Calculations on Ca$_{2}$PN$_{3}$(101) surface (Cmce, No. 64) with r2SCAN yield a surface energy of 1.07 J/m². With r2SCAN, we obtain for Hf$_{15}$WO$_{32}$ (P1, No. 1) a volume of 11.1 Å³ per atom. With r2SCAN, we obtain for Na$_{3}$SiO$_{3}$(NH$_{2}$) (P$\bar{1}$, No. 2) a formation energy of -1.71 eV per atom. Calculations on K$_{2}$CrO$_{3}$ (Cmc2$_{1}$, No. 36) with r2SCAN (remark: the magnetic order is undecided) yield a largest atomic moment of 1.49 μB, a magnetisation of 0.21 T and a lead of parallel spins over the best other order of 0.0 meV per magnetic atom. Calculations on Pr3InC (Pm-3m) with r2SCAN yield a formation energy of -0.43 eV per atom. Calculations on RbGdHgSe3 (Cmcm) with r2SCAN yield a bulk modulus of 25 GPa. With r2SCAN, we obtain for Y$_{2}$AsSe (P4/mmm, No. 123) a shear modulus of 55 GPa and a Young's modulus of 135 GPa. Calculations on CdZn$_{2}$Te$_{3}$ (Cc, No. 9) with HSE06+D3 yield a computed band gap of 2.13 eV. With r2SCAN+rVV10, we obtain for ScTi2N2 (Immm) a net magnetic moment of 0.00 μB per atom. Calculations on Li$_{4}$Cr$_{5}$Ti$_{3}$O$_{16}$ (Cm, No. 8) with r2SCAN+U yield a largest atomic moment of 2.47 μB, a magnetisation of 0.59 T and a lead of parallel spins over the best other order of 1 meV per magnetic atom. Calculations on ZnBeTe$_{2}$ (P$\bar{4}$m2, No. 115) with r2SCAN+rVV10 yield an energy of the cheapest swap of two unlike atoms of -0.08 eV. Calculations on FePt$_{2}$Cu(114) surface (I4/mmm, No. 139) with r2SCAN yield a work function of 4.52 eV. Calculations on the point defect Cl$_\text{i}$ in moganite-type AlPO$_{4}$ with the study of a defect (r2SCAN, against HSE06's band edges) yield a defect's formation energy in mid-gap, under the growth that favours it of 2.72 eV and an interstitial's formation energy in mid-gap, from its element of 1.52 eV. Calculations on AlB2-type TaB$_{2}$(11$\bar{2}$2) surface with LDA yield a surface energy of 2.25 J/m². Calculations on the point defect Cl$_\text{i}$ in Zn$_{2}$SiO$_{4}$ (Pbca, No. 61) with r2SCAN yield a volume that one added Cl atom takes up of 20.7 Å³ and a change of the cell's net moment with one Cl atom added of 1 μB. In experiments on MoTe2 (P63/mmc), the density is 7.7 g/cm³. Calculations on MoTe2 (P-6m2) with rev-vdW-DF2 yield a density of 7.54 g/cm³ and an energy above competing phases of 9 meV/atom.